Computed values

Ca1 Mo3 O13 P3 (space group P2_1/m); r2SCAN+U; formation enthalpy: -2.5 eV atom⁻¹
SrLaFeRuO6 (space group Pc); r2SCAN+U; formation enthalpy: -2.5 eV atom⁻¹
Li2 S6 Ti1 V2 (space group C2/m); r²SCAN; formation enthalpy: -1.4 eV atom⁻¹
Ga1 La8 Zn2 (space group C2/m); r²SCAN; formation enthalpy: -0.2 eV atom⁻¹
MoPd12Zn3 (space group P4/mmm); r²SCAN; formation enthalpy: -0.3 eV atom⁻¹
B2 RbH; r²SCAN; formation enthalpy: -0.2 eV atom⁻¹ [observed: RbH (fcc): formation enthalpy = -52.3 kJ/mol, or -0.271 eV/atom]
K2Rh2USe6 (space group C2/m); r2SCAN+rVV10; formation enthalpy: -1.1 eV atom⁻¹
Ho1 S4 Sm1 Tl2 (space group P2/m); r2SCAN+rVV10; formation enthalpy: -1.7 eV atom⁻¹
Ag1 Co1 F5 (space group C2/m); r2SCAN+U; formation enthalpy: -1.8 eV atom⁻¹
Al4 Sr1 Zn2 (space group Cmmm); r²SCAN; formation enthalpy: -0.2 eV atom⁻¹
C2 Sc1 W1 (space group P6_3/mmc); r²SCAN; formation enthalpy: -0.5 eV atom⁻¹
Sb1 Y4 Zn1 (space group F-43m); r²SCAN; formation enthalpy: -0.5 eV atom⁻¹
Cs3Na2PuCl9 (space group P-3m1); r2SCAN+rVV10; formation enthalpy: -2.3 eV atom⁻¹
C13H8F2N4S (space group C2/c); r2SCAN+rVV10; formation enthalpy: 0.0 eV atom⁻¹
KAuI4 (space group P21/c); r2SCAN+rVV10; formation enthalpy: -0.6 eV atom⁻¹
Be1 Br1 I1 (space group Ima2); r2SCAN+rVV10; formation enthalpy: -0.9 eV atom⁻¹
F6 Ga1 Sr1 (space group Fm-3m); r²SCAN; formation enthalpy: -2.9 eV atom⁻¹
RbCoRuF6 (space group P-1); r2SCAN+U; formation enthalpy: -2.3 eV atom⁻¹
B2 Cu1 Ir5 Mg2 (space group P4/mbm); r²SCAN; formation enthalpy: -0.4 eV atom⁻¹
Br8 Cs1 Tl1 V2 (space group R-3); r2SCAN+U+rVV10; formation enthalpy: -1.1 eV atom⁻¹
Ir1 Pd1 Te6 (space group R-3); r2SCAN+rVV10; formation enthalpy: -0.2 eV atom⁻¹
Hf4CuSi (space group P4/mcc); r²SCAN; formation enthalpy: -0.4 eV atom⁻¹
F1 H5 K2 Si1 (space group I4mm); r²SCAN; formation enthalpy: -0.8 eV atom⁻¹
Tl3BiSe4 (space group R-3m); r2SCAN+rVV10; formation enthalpy: -0.4 eV atom⁻¹